Computed values

Calculations on Hg3S2Se [Cc] with Stillinger-Weber (force field) yield a volume of 26.1 Å3/atom. Calculations on tetragonal Ag2BC2 [No. 139] with SevenNet-l3i5 (machine-learned potential) yield a frequency of the lowest Γ-point optical mode (negative values denote imaginary frequencies) of 35.53 cm⁻¹. Calculations on cubic CaCo2Se4 [No. 227] with PBEsol+U yield a CBM effective mass of 0.47 mₑ. With r²SCAN, we obtain for orthorhombic Al2Mo3Nb3 [No. 25] (+1.6% uniaxial deformation along [100]) a unit-cell edge length a of 5.140 Å, a lattice parameter b of 5.050 Å, a c-axis lattice parameter of 5.035 Å, a ρ of 7.884 g/cm3, a mean nearest-neighbour (NN) spacing of 2.590 Å and a shortest Al–neighbor distance in the first coordination shell of 2.806 Å. Calculations on chalcopyrite copper gallium selenide [No. 122] (-0.5% uniaxial deformation along [001]) with PET-OMAD-S+D3(BJ) (machine-learned potential) yield a frequency of the lowest Γ-point optical mode (negative values denote imaginary frequencies) of 54.82 cm⁻¹. With GFN1-xTB (tight binding), we obtain for a freestanding sheet of MoS3Se3W2 (uniaxial strain εyy = +1.2%, y in-plane and ⊥ shortest lattice vector) a computed direct gap Eg,dir of 1.788 eV. With PBE+D3(BJ), we obtain for hexagonal Mo3S8W [No. 187] (+1.5% uniaxial deformation along [11-20]) a volume of 17.5 Å3/atom. Calculations on trigonal Hg3STe2 [No. 156] with PET-OMat-S (machine-learned potential) yield a volume of 33.6 Å3/atom. In experiments on V3Si (Pm-3n), the formation enthalpy is -150.7 kJ/mol (cubic). With BLYP, we obtain for cubic trivanadium silicide an E_f of -0.31 eV/atom. Calculations on tetragonal BaHf2O6Sr [No. 123] with PBE yield a volume of 14.7 Å3/atom. Calculations on trigonal Ge3N8Si3 [No. 159] with PBEsol yield a directional harmonic mean hole mass ⟨1/mh*⟩⁻¹ of 1.390 mₑ. With LDA, we obtain for rhombohedral MgO2Zn [No. 166] a volume of 9.2 Å3/atom. With PBE, we obtain for cubic GaMnPt2 [No. 225] (using the Co2MnGa cell parameters) a net magnetic moment μ of 0.90 μB per atom. Calculations on monoclinic Mo7Ti [No. 10] (+1.8% [100]/[010] shear strain) with AM05 yield a D(E) averaged from about 0.2 eV below to about 0.2 eV above EF of 0.530 states/eV per atom, an elastic strain energy of 2.077 meV/atom and a shear stress of 2.348 GPa. With r²SCAN, we obtain for orthorhombic Pb2Si [No. 44] an E_f of 0.35 eV/atom. With PBEsol, we obtain for rhombohedral GaInO6Sc2 [No. 146] a computed bandgap energy of 3.73 eV.